Simulation summary

formula & symmetry & case & functional & remark & result \\
\hline
ordered In$_{0.75}$Al$_{0.25}$N & C2/m, #12 & uniaxial strain ε = +2% along [001] & HSE06@PBE & - & calculated E$_{g}$^dir 2.318 eV \\
fluorite-type CoSi2 & Fm-3m & - & AM05 & - & electronic density of states near the Fermi level (within about 0.2 eV) 0.341 states/eV per atom; mean Fermi velocity ⟨v$_{F}$⟩ 7.489 10⁵ m/s \\
Ag$_{9}$In$_{5}$ & P3m1, #156 & - & DFT-PBEsol & - & a 2.999 Å; length of lattice vector c 35.29 Å; calculated density 9.331 g/cm^3; average distance from each atom to its closest neighbor 2.907 Å \\
ordered Ga$_{0.5}$In$_{1.5}$O$_{3}$ & Pm, #6 & uniaxial strain ε = +3% along [100] & DFT-PBEsol & - & strain-induced change in total energy 5.127 meV atom⁻¹; longitudinal stress in uniaxial tension (+) or compression (−) 4.551 GPa \\
Au$_{4}$InSb & R3, #146 & - & DFT-PBEsol & - & V/N 19.7 Å³/atom \\
Ag$_{2}$GaLi & Fm-3m, #225 & in the unit cell of LiAg$_{2}$Al & PET-MAD-S 1.6 (machine-learned potential) & - & K$_{0}$ 76 GPa \\
MoNbPt$_{6}$ & P-6m2, #187 & in the unit cell of NbMoCo$_{6}$ & r2SCAN+rVV10 & - & calculated E$_{gap}$ 0.00 eV \\
CrO$_{3}$Y & Pnma, #62 & (100)-plane biaxial strain: +1% & DFT-PBEsol & not the ground state & calculated E$_{gap}$ 1.14 eV \\
RuTi & P-6m2, #187 & - & DFT-PBEsol & - & calculated density 8.506 g/cm^3; average distance from each atom to its closest neighbor 2.605 Å; a 2.900 Å; avg. NN distance at the Ru site (12 neighbors) 2.753 Å \\
AlB$_{5}$P$_{6}$ & Amm2, #38 & pressure: 6 GPa & PBE+D3(BJ) & - & maximum first-shell B–neighbour separation r$_{max}$ 1.927 Å; ΔV/V -12.74 % \\
Hf$_{2}$S$_{6}$Ti & - & atomically thin sheet & DFT-HSE06 & - & calculated E$_{g}$^dir 1.382 eV \\
Hg2SSe & P3m1 & - & PBE+D3(BJ) & - & lowest Γ-point phonon frequency excluding acoustic modes (imaginary reported as negative) 11.92 1/cm \\